Simulation summary

## AgMg₃ intermetallic [P6₃/mmc], (0001) face, 4.9 Å thick film
LDA (VWN) results
remark: doubtful: it includes the strain energy of another functional's geometry
surface energy γ: 0.84 J m-2